RbLaHfZrO6 (Cm, monoclinic), (1,1) superlattice by SevenNet-0 (machine-learned potential) -> highest zone-centre vibration of the computed cell 732.8 cm⁻¹
Mg3Zn3SSe5 (Cm, monoclinic), (1,1) superlattice by r2SCAN -> mean distance from Zn to its 4 nearest neighbours 2.463 Å, mean distance from Mg to its 4 nearest neighbours 2.525 Å
CaMgCd2Cl8 (P2/m, monoclinic), (1,1) superlattice by PBE+D3(BJ) -> volume 24.8 Å³ per atom
WS2, atomically thin sheet by r²SCAN+rVV10+SOC -> ionization potential 5.70 eV
Co6NiPd (Pmm2, orthorhombic), (1,1) superlattice by r²SCAN+rVV10 -> net moment 1.50 μB per atom
PtSe2, atomically thin sheet, bilayer, 0° twist, Se atop Se by LDA -> electron affinity 4.73 eV
IrCu3 (R-3m, rhombohedral) by PBE -> density of states within about 0.4 eV of the Fermi level 0.602 states/eV per atom
NbSe2, atomically thin sheet by LDA (remark: doubtful: it includes the strain energy of another functional's geometry) -> energy of formation -0.82 eV per atom
InBN2 (P3m1) by PBEsol -> hole mass (harmonic mean over directions) 0.373 m_e
Sc2TaNbO8 (Cmmm), 1 + 1 superlattice by PBE -> density 5.612 g/cm³, mean distance to the nearest neighbour 2.007 Å, lattice constant a 6.704 Å, lattice constant b 6.925 Å, lattice constant c 6.268 Å, mean distance from Nb to its 6 nearest neighbours 2.010 Å
Sn2Ge2SSe2Te (Pm), 2 + 2 superlattice by LDA -> energy of formation -0.28 eV per atom
SbNbCS (Imm2, orthorhombic) by SevenNet-0 (machine-learned potential) (remark: doubtful: it relaxed to a cell whose proportions differ from the given one's by over 8%) -> energy of formation -0.06 eV per atom
ordered NbMo0.5W0.5SSe3 (Pm, monoclinic), (2,2) superlattice by r²SCAN+rVV10 -> density of states within about 0.4 eV of the Fermi level 0.406 states/eV per atom
CaCdAsH (P4/mmm, tetragonal), (1,1) superlattice by LDA (VWN) -> theoretical band gap 0.00 eV
GaTe, sheet, two layers, turned 180°, Te over Ga by LDA -> ionization potential 5.13 eV
TiCrCoNiSb2 (R3m, rhombohedral), (1,1) superlattice by r2SCAN -> net moment 0.50 μB per atom
ordered AlP0.25As0.5Sb0.25 (Amm2, orthorhombic) by GFN1-xTB (tight binding) -> volume 22.4 Å³ per atom
TiHfCN (P4/mmm, tetragonal) by SCAN (remark: doubtful: it includes the strain energy of another functional's geometry) -> energy of formation -1.51 eV per atom
NbWSeSTe2 (P3m1, trigonal), (1,1) superlattice by PBE (remark: doubtful) -> density of states within about 0.4 eV of the Fermi level 0.465 states/eV per atom
PbHgSe2 (P3m1) by SevenNet-l3i5 (machine-learned potential) -> elastic constant C11 41.92 GPa, elastic constant C12 24.34 GPa, elastic constant C13 27.57 GPa, elastic constant C33 50.13 GPa, elastic constant C44 -0.01 GPa, highest zone-centre vibration of the computed cell 146.2 cm⁻¹
WMoSe4 (P-6m2) by GFN1-xTB (tight binding) (remark: doubtful) -> mean electron mass 1.06 electron masses
AlCNi3 (Pm-3m, cubic) by PBEsol -> energy of formation -0.24 eV per atom
CaCl2, atomically thin sheet, double layer, interlayer rotation 180°, Cl–Cl eclipsed across the interface by PBEsol+D3(BJ) -> ionization potential 8.04 eV
Cu6PdRhN2 (P4/mmm), 2 + 2 superlattice by MACE-MPA-0 (machine-learned potential) -> energy of formation 0.21 eV per atom
ordered In0.5Ga0.5P (Pmc21, orthorhombic), (1,1) superlattice by PBE -> hole mass (harmonic mean over directions) 0.178 m_e
WSeTe, sheet, two layers, turned 180°, Te over Se by PW91 -> theoretical band gap 0.83 eV
AgAuPdSn (Pmn21) by MACE-MPA-0 (machine-learned potential) -> elastic Debye temperature 154.4 K
ordered In0.5Al0.5Sb0.25As0.5P0.25 (Pmm2, orthorhombic), (3,3) superlattice by PBE -> density 4.484 g/cm³, mean distance to the nearest neighbour 2.542 Å, lattice constant a 4.256 Å, lattice constant b 25.54 Å, lattice constant c 5.990 Å, mean distance from Sb to its 4 nearest neighbours 2.716 Å
Ti6BSi2 (P-62m) by LDA -> density of states within about 0.4 eV of the Fermi level 0.740 states/eV per atom
CrFeTe2 (Pmma, orthorhombic), (1,1) superlattice by SevenNet-l3i5 (machine-learned potential) (remark: not the ground state) -> energy of formation 0.02 eV per atom
CoPt (P4/nmm, tetragonal), (2,2) superlattice by PBE -> density 15.67 g/cm³, mean distance to the nearest neighbour 2.559 Å, lattice constant a 2.706 Å, lattice constant c 7.357 Å, mean distance from Co to its 12 nearest neighbours 2.608 Å, mean distance from Pt to its 12 nearest neighbours 2.740 Å [lab value: CoPt (P4/mmm): density = 15.7 g/cm³ (permanent-magnet alloy, 76.7 wt% Pt)]
In2GaSe4, atomically thin sheet, bilayer, one layer rotated by 180°, Se directly above In by PBE+D3(BJ) (remark: doubtful) -> work function 4.15 eV